Computed values

crystal	space group	system	method	remark	near-Fermi-level density of states (DOS, window half-width ≈ 0.2 eV) [states/eV per atom]
ordered W0.5Mo0.5GeSi	Cm	(010) surface plane, 9.8 Å thick	r2SCAN	-	0.561
Au-Cu compound AuCu5	-	(001) slab, slab thickness ca. 13 Å, Miller indices {111} in the underlying cubic lattice, Zn substitution at the outermost Cu positions	LDA	doubtful	0.358
half-Heusler YAuPb	-	(110) surface plane, 7.1 Å thick	r2SCAN	-	0.859
B2 LuAu	Pm-3m	(110) surface, 12.3 Å film	LDA (VWN)	doubtful	0.589
Au-Ga compound AuGa	-	(001) slab, thickness ≈ 9 Å, In substituted for the outermost Ga	LDA	doubtful	0.383
In	-	(111) slab, slab thickness of about 8 Å	r2SCAN	doubtful	0.392
MnCoB4 (manganese cobalt boride)	Pmm2	-	LDA	-	0.266
InBP2	P3m1	(11-20) surface plane, 5.4 Å thick	PBEsol	-	0.336
W-Ag compound W3Ag2	Fmmm	(010) surface plane, 8.9 Å thick	PBEsol	-	0.763
FeB-type YPt	Pnma	(100) surface plane, 10.4 Å thick	r2SCAN	-	0.627
δ′-NbN	P6_3/mmc	(10-10) surface plane, 10.1 Å thick	WC	-	0.397
Pt2GeSi	Pmn21	(010) surface, 11.6 Å film	AM05	-	0.291